NiO₆SrTe (P312, trigonal), neutral argon interstitial defect, cell size N_atoms = 27 by HSE06 -> largest displacement of a host atom 0.623 Å
GeLaNNi₂ (C2/c, monoclinic), neutral vacant nickel site, cell size N_atoms = 30 by r2SCAN -> largest displacement of a host atom 0.227 Å
O₆PbRu₂Sn (R3, rhombohedral), neutral vacant ruthenium site (site 1 of 2), cell size N_atoms = 30 by r2SCAN (remark: doubtful: a reported test of magnetic order or of stability may not show what is said of it) -> largest displacement of a host atom 1.424 Å
PbS₂Sn (P1̄, triclinic), neutral vacant tin site, cell size N_atoms = 32 by r2SCAN (remark: doubtful: the cells may differ in a second way, such as a distortion that only some of them made, so their differences needn't come from the stated change) -> largest displacement of a host atom 0.422 Å
Ge₁₁Si (P1, triclinic), neutral interstitial germanium, cell size N_atoms = 36 by r2SCAN -> largest displacement of a host atom 0.240 Å
SrCoSi (P4/nmm), neutral N interstitial, 24-atom cell by r2SCAN -> largest displacement of a host atom 0.225 Å
BaMo₆Te₈ (R3̄, rhombohedral), neutral interstitial tellurium, cell size N_atoms = 30 by r2SCAN -> largest displacement of a host atom 1.001 Å
ordered Si₀.₅Ge₀.₅ (P1̄, triclinic), neutral lithium interstitial defect, cell size N_atoms = 32 by PBEsol -> largest displacement of a host atom 0.097 Å
SrTeO4 (I41/a), neutral H interstitial, 24-atom cell by HSE06 -> largest displacement of a host atom 0.623 Å
BaMoO₆Sb (P312, trigonal), neutral interstitial oxygen, cell size N_atoms = 27 by r2SCAN -> largest displacement of a host atom 0.876 Å
HfSe₈Te₂Ti₄ (P3̄m1, trigonal), neutral interstitial tellurium, cell size N_atoms = 45 by r2SCAN+D3(BJ) -> largest displacement of a host atom 3.918 Å
B₂F₈V (C2/m, monoclinic), neutral interstitial fluorine, cell size N_atoms = 33 by r2SCAN+D3(BJ) -> largest displacement of a host atom 1.130 Å
Ta8Zn (I4/mmm), neutral O interstitial, 27-atom cell by r2SCAN -> largest displacement of a host atom 0.287 Å
Fe6CoGe (R-3m), neutral B interstitial, 32-atom cell by r2SCAN -> largest displacement of a host atom 0.406 Å
Br₂ClInSr (P2₁/m, monoclinic), neutral vacant chlorine site, cell size N_atoms = 30 by HSE06 (remark: doubtful: the cell, or its vacuum, may be too small for this result) -> largest displacement of a host atom 3.158 Å
Au₈Ca₂Sn (P1̄, triclinic), neutral interstitial calcium, cell size N_atoms = 33 by PBEsol -> largest displacement of a host atom 1.559 Å
CrN₆Ti₄V (C2/m, monoclinic), neutral interstitial nitrogen, cell size N_atoms = 24 by r2SCAN (remark: doubtful) -> largest displacement of a host atom 0.632 Å
CuSn₃Sr₃ (P1̄, triclinic), neutral hydrogen interstitial defect, cell size N_atoms = 28 by r2SCAN -> largest displacement of a host atom 0.238 Å
C₂N₄NbTi₅ (P3m1, trigonal), neutral niobium-on-titanium antisite defect (site 4 of 5), cell size N_atoms = 48 by r2SCAN (remark: doubtful: the cells may differ in a second way, such as a distortion that only some of them made, so their differences needn't come from the stated change) -> largest displacement of a host atom 0.121 Å
La2NiPtO6 (C2/m), neutral H interstitial, 30-atom cell by HSE06 (remark: not the ground state) -> largest displacement of a host atom 0.365 Å
Mg₂TiZr₂ (I4/mmm, tetragonal), neutral interstitial zirconium, cell size N_atoms = 65 by r2SCAN (remark: doubtful: the result may have an error that comes from the set-up or the analysis) -> largest displacement of a host atom 2.061 Å
half-Heusler BiPdYb, neutral interstitial palladium, cell size N_atoms = 24 by r2SCAN -> largest displacement of a host atom 0.065 Å
Ag₁₅InSn₄ (P4/mmm, tetragonal), neutral oxygen interstitial defect, cell size N_atoms = 40 by r2SCAN -> largest displacement of a host atom 0.573 Å
La2CoGe2 (C2/m), neutral Co-on-Ge antisite (9-fold site), 30-atom cell by r2SCAN -> largest displacement of a host atom 0.233 Å